With optB86b-vdW, we obtain for Mo substituting for Ta in Ta2Mn3Ge (space group R-3m) (1 in 8) a N(E) within ~0.4 eV of E_F of 1.004 states/eV per atom, a near-E_F spin polarization of 44.24 %, a net magnetic moment of the simulation cell (spin only) of 13.11 Bohr magnetons and a maximum spin magnetic moment on a single atom of 1.235 Bohr magnetons.
With r2SCAN+D3(BJ), we obtain for a neutral Si vacancy in rhombohedral Rh3 Si1 Y2 (space group R-3m) (24-atom simulation cell) a N(E) within ~0.4 eV of E_F of 0.473 states/eV per atom.
With BEEF-vdW, we obtain for tetragonal Al1 Co2 Ni1 (space group P4/mmm) a N(E) within ~0.4 eV of E_F of 1.108 states/eV per atom, a near-E_F spin polarization of -66.48 % and a maximum spin magnetic moment on a single atom of 1.359 Bohr magnetons.
Calculations on Sc8SnGe3Se4 (space group R-3m) with r2SCAN-L yield a N(E) within ~0.4 eV of E_F of 0.277 states/eV per atom.
With DFT (r2SCAN), we obtain for substitutional Cd on the Al site (next to 3 Al, 2 Ni and 3 Pt) in trigonal Al4 Cu2 Ni3 Pt1 (space group P3m1) (1 out of 16) a N(E) within ~0.4 eV of E_F of 0.470 states/eV per atom.
With hybrid DFT (HSE06), we obtain for a neutral Nb vacancy (site 2 of 2) in trigonal ordered HfTa0.5Nb1.5C3 (space group P-3m1) (48-atom simulation cell) a N(E) within ~0.4 eV of E_F of 0.226 states/eV per atom.
Calculations on substitutional Li on the Ga site (site 1 of 2) in tetragonal ordered Ba0.5Sr0.5GaAl (space group P4mm) (1 out of 8) with HISS+SOC yield a N(E) within ~0.4 eV of E_F of 0.316 states/eV per atom.
With DFT (r2SCAN), we obtain for In3AlN2P2 (space group Cm) a N(E) within ~0.4 eV of E_F of 0.061 states/eV per atom.
Calculations on a neutral Y vacancy in trigonal Y2 Zn3 Zr1 (space group P-3m1) (36-atom simulation cell) with BEEF-vdW yield a N(E) within ~0.4 eV of E_F of 0.978 states/eV per atom.
Calculations on δ-Al3Ni2 with OFR2 yield a N(E) within ~0.4 eV of E_F of 0.290 states/eV per atom.
With r2SCAN+rVV10, we obtain for a neutral Ga-on-Mn antisite in tetragonal Cu2 Ga1 Mn1 Se4 (space group I-42m) (32-atom simulation cell) a N(E) within ~0.4 eV of E_F of 0.387 states/eV per atom, a near-E_F spin polarization of 45.38 %, a net magnetic moment of the simulation cell (spin only) of 12.04 Bohr magnetons and a maximum spin magnetic moment on a single atom of 4.265 Bohr magnetons.
Calculations on substitutional Li on the As site in cubic As1 Cu3 S4 (space group P-43m) (1 out of 8) with r2SCAN+SOC yield a N(E) within ~0.4 eV of E_F of 0.440 states/eV per atom.
With SOGGA, we obtain for tetragonal Al3 Mn4 Zn1 (space group I4/mmm) a N(E) within ~0.4 eV of E_F of 0.640 states/eV per atom, a near-E_F spin polarization of -37.73 % and a maximum spin magnetic moment on a single atom of 2.582 Bohr magnetons.
With DFT (PBEsol), we obtain for rhombohedral Ga1 Ge3 Mn4 (space group R3) a N(E) within ~0.4 eV of E_F of 0.776 states/eV per atom, a near-E_F spin polarization of 0.19 % and a maximum spin magnetic moment on a single atom of 1.797 Bohr magnetons.
Calculations on a neutral Ag vacancy (site 1 of 3) in Ag5Al (space group Pmmn) (24-atom cell) with hybrid DFT (HSE06) yield a N(E) within ~0.4 eV of E_F of 0.262 states/eV per atom.
With GFN1-xTB (tight binding), we obtain for W substituting for Mo in NbMoS2Se2 (space group P-6m2) (1 in 4) (remark: doubtful: it relaxed to a cell whose proportions differ from the given one's by over 8%) a N(E) within ~0.4 eV of E_F of 0.654 states/eV per atom.
With DFT (PBEsol), we obtain for orthorhombic Ce2 Co1 La4 Sn2 (space group Amm2) a N(E) within ~0.4 eV of E_F of 2.696 states/eV per atom, a near-E_F spin polarization of 39.66 % and a maximum spin magnetic moment on a single atom of 0.754 Bohr magnetons.
With DFT (PBEsol), we obtain for Sn substituting for Fe (next to 8 Fe) in Fe3Si (space group Fm-3m) (1 in 24) a N(E) within ~0.4 eV of E_F of 0.905 states/eV per atom, a near-E_F spin polarization of 29.58 %, a net magnetic moment of the simulation cell (spin only) of 30.32 Bohr magnetons and a maximum spin magnetic moment on a single atom of 2.546 Bohr magnetons.
Calculations on rhombohedral C1 S4 Sc8 (space group R-3m) with BEEF-vdW yield a N(E) within ~0.4 eV of E_F of 0.593 states/eV per atom.
Calculations on substitutional Sn on the Al site (2-fold site) in hexagonal Al9 Ba1 Mn2 (space group P6/mmm) (dopant: Sn, 11.1%) with DFT (r2SCAN) yield a N(E) within ~0.4 eV of E_F of 0.358 states/eV per atom, a near-E_F spin polarization of -47.21 %, a net magnetic moment of the simulation cell (spin only) of 3.054 Bohr magnetons and a maximum spin magnetic moment on a single atom of 1.887 Bohr magnetons.
Calculations on orthorhombic C4 N1 Zr5 (space group Immm) with SCAN+rVV10 yield a N(E) within ~0.4 eV of E_F of 0.157 states/eV per atom.
Calculations on orthorhombic Ca1 In2 La1 Ni4 (space group Pmm2) with r2SCAN+rVV10 yield a N(E) within ~0.4 eV of E_F of 0.701 states/eV per atom.
Calculations on a neutral Ga-on-Rh antisite in orthorhombic Ga1 Rh1 Y1 (space group Pnma) (24-atom simulation cell) with DFT (PBEsol) yield a N(E) within ~0.4 eV of E_F of 0.536 states/eV per atom.
With DFT (r2SCAN), we obtain for a neutral Mo vacancy (site 2 of 3) in orthorhombic Al10 Cu1 Mo4 Ni1 (space group Pmmm) (32-atom simulation cell) a N(E) within ~0.4 eV of E_F of 0.352 states/eV per atom.
With DFT (LDA), we obtain for hexagonal Al2 Ir1 Mg4 Pt1 (space group P-6m2) a N(E) within ~0.4 eV of E_F of 0.439 states/eV per atom.
Calculations on Mn substituting for Al in Ta2AlC MAX phase (space group P63/mmc) (12.5% Mn) with HSEsol yield a N(E) within ~0.4 eV of E_F of 0.270 states/eV per atom, a near-E_F spin polarization of -0.79 %, a net magnetic moment of the simulation cell (spin only) of 4.389 Bohr magnetons and a maximum spin magnetic moment on a single atom of 4.315 Bohr magnetons.
With mBEEF, we obtain for monoclinic O2 S1 Sc6 Zr3 (space group C2/m) a N(E) within ~0.4 eV of E_F of 0.848 states/eV per atom.
Calculations on a neutral Pd-on-Au antisite (site 2 of 3) in orthorhombic Au3 Pd1 (space group Pmm2) (32-atom simulation cell) with r2SCAN+D3(BJ) yield a N(E) within ~0.4 eV of E_F of 0.356 states/eV per atom.
Calculations on trigonal Hf1 N6 Nb1 Ti4 (space group P3m1) with hybrid DFT (HSE06) yield a N(E) within ~0.4 eV of E_F of 0.332 states/eV per atom.
Calculations on CePtIn (space group P-62m) with hybrid DFT (HSE06) (remark: doubtful: the average over energy may be far from the value at the Fermi level itself, and can even change the other way) yield a N(E) within ~0.4 eV of E_F of 0.924 states/eV per atom.
With DFT (r2SCAN), we obtain for a neutral Co vacancy in RuCoNiAl (space group I-4m2) (32-atom cell) a N(E) within ~0.4 eV of E_F of 0.650 states/eV per atom, a near-E_F spin polarization of -24.92 %, a net magnetic moment of the simulation cell (spin only) of 26.57 Bohr magnetons and a maximum spin magnetic moment on a single atom of 1.966 Bohr magnetons.
Calculations on TiTa2Si5Ge (space group C2) with v2-sregTM yield a N(E) within ~0.4 eV of E_F of 0.272 states/eV per atom.